BaCuZnAl (space group R3m) by GAM → formation enthalpy 0.17 eV/atom
VW4Si3 (space group I4/mcm, no. 140) by DFT-r2SCAN → formation enthalpy -0.29 eV/atom
Mn5Ru (space group Amm2) by DFT-r2SCAN (remark: doubtful: a missing or small moment may come from starting with too little spin, or none) → formation enthalpy 0.45 eV/atom
Y4Cu2ZnGa (space group R-3m, no. 166) by DFT (LDA) (remark: doubtful: it includes the strain energy of another functional's geometry) → formation enthalpy -0.33 eV/atom
Hf2GaC (space group R3m, no. 160) by SOGGA11 → formation enthalpy -0.93 eV/atom
LuNiC2 (space group P4/nmm, no. 129) by DFT-PBEsol → formation enthalpy -0.34 eV/atom
Heusler NbRu2Al by RPA@r2SCAN → formation enthalpy -0.69 eV/atom
SrLaZn2Si2 (space group C2/m, no. 12) by PET-OMat-S (machine-learned potential) → formation enthalpy -0.53 eV/atom